First-principles data

When copper at the tantalum position in cubic tantalum monocarbide (1 in every 16 substituted) is calculated with PET-OMat-S (machine-learned potential), the substitution energy E_sub is 3.80 eV.
When a (010)-oriented Au3La3Mg2Sn surface (#38) (19.6 Å thin film) is calculated with r²SCAN+SOC (remark: doubtful: it includes the strain energy of another functional's geometry), the surface energy σ is 1.18 J/m^2.
We ran DFT-LDA on the (10-10) surface of Ni2AgIn (P-3m1) (10.2 Å film) and found that its density of states N(E) averaged over approximately E_F ± 0.2 eV is 0.705 states/eV per atom.
We ran HSE06 hybrid DFT on a (010)-oriented BrCaI2Rb surface (#11) (6.9 Å thin film) and found that its EA is 2.20 eV.
We ran MACE-MPA-0+D3(BJ) (machine-learned potential) on scandium at the titanium position in Ca4N4Ti (#2) (1 in every 4 substituted) and found that its substitution energy E_sub is 1.29 eV.
We ran HISS+SOC on CdHg2STe2 (#44) and found that its calculated smallest valence-to-conduction band gap at the same k-point is 0.374 eV.
When neutral nickel on the bismuth site in BiIn2Ni3 (#187) (36-atom simulation cell, with respect to the elemental phases) is calculated with DFT (PBEsol), the formation enthalpy is 0.76 eV.
When a neutral gallium monovacancy (9-fold site) in AgGa2La2 (#12) (30-atom simulation cell, with respect to the elemental phases) is calculated with HSE06 hybrid DFT (remark: doubtful: it includes the strain energy of another functional's geometry), the formation enthalpy is 1.93 eV.
When Lu2NbO8Ta (#3) is calculated with DFT (PBEsol), the ΔH_f is -3.28 eV/atom.
When Fe2MnNi (#187) is calculated with r2SCAN meta-GGA (remark: doubtful), the ΔH_f is 0.14 eV/atom.
When lead at the bismuth position in BiCrS3 (#2) (1 in every 6 substituted) is calculated with DFT-LDA (remark: doubtful: the moment doesn't fit the electron count, so bands are partly filled on this k-mesh), the calculated gap between the highest occupied and lowest unoccupied levels is 0.000 eV.
When silver at the rhodium position in PtRh2Sc (#123) (with 6.25% silver) is calculated with r2SCAN meta-GGA, the density of states N(E) averaged over approximately E_F ± 0.4 eV is 0.815 states/eV per atom.
We ran r2SCAN meta-GGA on ZrMnZn2Cu2 (Imm2) and found that its density of states N(E) averaged over approximately E_F ± 0.4 eV is 0.563 states/eV per atom, its spin polarisation of the electronic states near the Fermi level is -76.47 %, its isotropic shear modulus μ (Hill approximation) is 60.55 GPa, its modulus of elasticity (Hill average) is 156.2 GPa, its highest zone-center phonon frequency of the computed cell is 316.2 cm-1 and its largest atomic spin magnetic moment is 3.936 μ_B.
We ran r2SCAN meta-GGA on the (100) surface of Sc2Co2Si (Immm) (7.5 Å film) and found that its average nearest-neighbor distance is 2.386 Å, its slab thickness between the outermost nuclei is 5.678 Å and its shortest nearest-neighbor distance is 2.251 Å.
When the (110) surface of Ca2Ti3O8 (C2/m) (10.4 Å film) is calculated with r2SCAN meta-GGA, the ionization potential (IP) is 6.29 eV.
We ran HSE06 hybrid DFT on Fe2Ni7Pd3 (#65) and found that its calculated band gap is 0.00 eV.